Calculated properties

| Crystal | System | Theory | Remark | Result |
|---|---|---|---|---|
| InAs0.1875Sb0.8125/In0.625Ga0.375Sb on InAs0.1875Sb0.8125(001) | - | HSE06+SOC | a layer has next to no gap | conduction band offset (In0.625Ga0.375Sb relative to InAs0.1875Sb0.8125) 0.135 eV; valence band offset (InAs0.1875Sb0.8125 relative to In0.625Ga0.375Sb) -0.108 eV; calculated Eg(InAs0.1875Sb0.8125) -0.016 eV; calculated Eg(In0.625Ga0.375Sb) 0.011 eV |
| Ca2In on 4H-SiC(0001) | - | r2SCAN with HSE06 band edges | this method failed its lab check | barrier height ΦBn 1.08 eV; barrier height ΦBp 2.05 eV |
| iridium oxide (101) with a ruthenium(0001) overlayer | - | r2SCAN+rVV10 | - | interface spacing 1.64 angstrom |
| fluorite-type nickel disilicide (110) on perovskite lanthanum rhodate (100) | - | r2SCAN+rVV10 with HSE06 band edges | this method failed a lab check: a barrier's change between two metals on one substrate | barrier height ΦBn 0.95 eV; barrier height ΦBp 1.19 eV |
| titanium monosilicide (210) with a barium(110) overlayer | - | r2SCAN+rVV10 | this method failed its lab check | work of separation 1.55 J/m2; adhesion work (no more than twice the surface energy of the metal) 0.80 J/m2; contact angle 0 degrees |
| tetragonal V3B2(100) on cubic potassium bromide (100) | - | r2SCAN+rVV10 | - | closest atomic contact across the interface 2.54 angstrom; interface dipole potential 1.71 eV |
| a-Tb0.9Sc0.1O1.5 deposited on 4H-SiC | - | DFT-r2SCAN | a learned potential made the glass | ρ (insulator) 7.525 g/cc; optical dielectric constant of the insulator 3.897 |
| a-HfO2/crystalline NbPt interface, with 7 O/nm² at the interface | - | r2SCAN with HSE06 band edges | a learned potential made the glass; doubtful | barrier height ΦBp 3.199 eV |
| α-GaGeTe(0001) on cubic lithium telluride (111) | - | r2SCAN+rVV10 | - | work of separation 0.22 J/m2; closest atomic contact across the interface 3.30 angstrom; interface dipole potential 0.01 eV |
| hexagonal Zr3Al3C5(0001) on tetragonal tin(101) | - | r2SCAN+rVV10 | - | work of separation 2.00 J/m2; closest atomic contact across the interface 2.73 angstrom; ΔΦ (Zr3Al3C5 relative to Sn) -1.32 eV |
| Ni3B on diamond(001) | - | r2SCAN with HSE06 band edges | this method failed its lab check | barrier height ΦBn 4.35 eV; barrier height ΦBp 0.95 eV |
| Hf3Rh5/β-Ga2O3(100) | - | r2SCAN with HSE06 band edges | this method failed its lab check | barrier height ΦBn 0.32 eV; barrier height ΦBp 3.86 eV |
| vanadium disilicide/silicon(100) | - | DFT-r2SCAN | - | areal energy density of the interface 1.69 J/m2 |
| P63/mmc MoTe2(0001) on P63/mmc InSe(0001) | - | r2SCAN+rVV10 with HSE06 band edges | - | valence band offset (MoTe2 relative to InSe) 0.54 eV; conduction band offset (MoTe2 relative to InSe) 0.62 eV |
| rhombohedral Ba3W2O9(11-20) on cubic strontium sulfide (100) | - | r2SCAN+rVV10 | - | work of separation 0.52 J/m2; closest atomic contact across the interface 2.55 angstrom; interface dipole potential -1.10 eV |
| C2/c LiTa3O8(110) on Fd-3m Ca2Nb2O7(110) | - | r2SCAN+rVV10 | - | work of separation 1.19 J/m2; closest atomic contact across the interface 1.91 angstrom; interface dipole potential 1.87 eV |
| Pt in place of Ni at the interface of NiSi2(110) on Si(110) | 1.59×10¹⁴ per cm² | DFT-r2SCAN | another sort of site lies lower; an idealized interface; this method failed its lab check | ΔE vs. main interface site (Si site, Si interior) 1.81 eV; relative energy E_rel on a lattice site in the 1st atomic plane of Si (main interface site taken as zero) -0.12 eV; energy of the Ni-site substitutional defect in the first atomic layer on the NiSi2 side, relative to the primary interface site 0.00 eV; substitutional impurity energy on the nickel site in the second atomic plane of NiSi2, referenced to the principal interface site 0.39 eV; E(Ni site, bulk NiSi2) − E(main interface site) 0.36 eV; E(Si site, bulk NiSi2) − E(main interface site) 0.23 eV |
| tetragonal hafnium oxide (100) on perovskite SrBiO3(10-1) | - | r2SCAN+rVV10 | - | work of separation 2.13 J/m2; closest atomic contact across the interface 2.04 angstrom; interface dipole potential 0.18 eV |
| tetragonal barium titanate (210) (distorted by relaxation) on cubic ruthenium aluminide (110) | - | r2SCAN+rVV10 | this method missed its lab check | surface-normal component of the film material's bulk electronic dielectric tensor 5.81 |
| La2Ni3 on AlGaAs2(001) | - | DFT-r2SCAN | - | areal energy density of the interface -1.60 J/m2 |
| monoclinic lanthanum disilicate (011) on top of stannite silver zinc tin sulfide (001) | - | r2SCAN+rVV10 with HSE06 band edges | - | valence band offset (La2Si2O7 relative to Ag2ZnSnS4) -1.96 eV; conduction band offset (La2Si2O7 relative to Ag2ZnSnS4) 3.66 eV |
| Pd in place of Ti at the interface of C49-TiSi2(131) on Si(111) | 1.3×10¹⁴ per cm² | DFT-HSE06 | another sort of site lies lower; a nearly equal site gives another shift; an idealized interface; the same calculation in r2SCAN failed its lab check | ΔE_seg from C49-TiSi2 -1.81 eV; ΔΦBn (doped − undoped) -0.18 eV |
| a-Al2O3/largely disordered AlSc interface, with 4.5 O/nm² at the interface | - | r2SCAN with HSE06 band edges | a learned potential made the glass; doubtful | barrier height ΦBp 5.314 eV |
| tetragonal InPS4(100) on top of rhombohedral Ba3W2O9(11-20) | - | r2SCAN+rVV10 with HSE06 band edges | - | valence band offset (InPS4 relative to Ba3W2O9) -1.40 eV; conduction band offset (InPS4 relative to Ba3W2O9) -2.86 eV |